Relaxed structures from a DFT study of these cases:
- a (110) superlattice of perovskite SrZrO3 and BaZrO3; 1 and 1 cation planes in turn, stress-free
- perovskite BaZrO3; stress-free

They can include metastable forms, forms that only their symmetry keeps from distorting, and reference structures, such as a clean host or a free molecule. Many lattices were held, and may come from another functional. Learned potentials proposed many of the starting structures, and made any amorphous part.

A crystal, started in the perovskite structure (BaSrZr2O6), loosely relaxed in PBEsol with the lattice free:
{"group": "P2_1/m", "cell": {"a": 5.855, "b": 8.259, "c": 5.856, "beta": 90.51}, "sites": [["Ba", "2e", 0.4928, 0.75, 0.0057], ["O", "2e", 0.0312, 0.25, 0.0542], ["O", "2e", 0.4522, 0.25, 0.461], ["O", "4f", 0.2245, 0.5424, 0.2755], ["O", "4f", 0.2708, 0.0042, 0.7707], ["Sr", "2e", 0.0107, 0.25, 0.4941], ["Zr", "2a", 0, 0, 0], ["Zr", "2d", 0.5, 0, 0.5]]}

A crystal, started in the perovskite structure (BaSrZr2O6), loosely relaxed in PBEsol with the lattice free:
{"group": "Cmcm", "cell": {"a": 8.243, "b": 8.318, "c": 8.26}, "sites": [["Ba", "4c", 0, 0.4935, 0.25], ["O", "8e", 0.2291, 0.5, 0], ["O", "8f", 0, 0.2244, 0.0425], ["O", "8g", 0.2068, 0.2421, 0.75], ["Sr", "4c", 0, 0.0083, 0.75], ["Zr", "8d", 0.25, 0.25, 0]]}

A crystal, started in the perovskite structure (BaSrZr2O6), relaxed in PBEsol with the lattice free:
{"group": "P4_2/nmc", "origin": 2, "cell": {"a": 8.271, "c": 8.277}, "sites": [["Ba", "4d", 0.25, 0.25, 0.2386], ["O", "8f", 0.0285, 0.5285, 0.25], ["O", "8g", 0.0297, 0.25, 0.4766], ["O", "8g", 0.0322, 0.75, 0.9693], ["Sr", "2a", 0.25, 0.75, 0.25], ["Sr", "2b", 0.25, 0.75, 0.75], ["Zr", "8e", 0, 0, 0]]}

A crystal, started in the perovskite structure (BaSrZr2O6), relaxed in r2SCAN+rVV10 with the lattice free:
{"group": "P4_2/nmc", "origin": 2, "cell": {"a": 8.301, "c": 8.295}, "sites": [["Ba", "4d", 0.25, 0.25, 0.2401], ["O", "8f", 0.0278, 0.5278, 0.25], ["O", "8g", 0.0255, 0.25, 0.4767], ["O", "8g", 0.0291, 0.75, 0.9706], ["Sr", "2a", 0.25, 0.75, 0.25], ["Sr", "2b", 0.25, 0.75, 0.75], ["Zr", "8e", 0, 0, 0]]}

A crystal, started in the perovskite structure (BaSrZr2O6), relaxed in LDA with the lattice free:
{"group": "P4_2mc", "cell": {"a": 8.205, "c": 8.212}, "sites": [["Ba", "2a", 0, 0, 0.4841], ["Ba", "2b", 0.5, 0.5, 0.0087], ["O", "4d", 0, 0.2183, 0.2196], ["O", "4d", 0, 0.2847, 0.7764], ["O", "4e", 0.2196, 0.5, 0.2106], ["O", "4e", 0.279, 0.5, 0.7694], ["O", "8f", 0.2194, 0.2799, 0.4962], ["Sr", "2c", 0, 0.5, 0.5147], ["Sr", "2c", 0, 0.5, 0.9964], ["Zr", "8f", 0.2489, 0.2512, 0.2477]]}
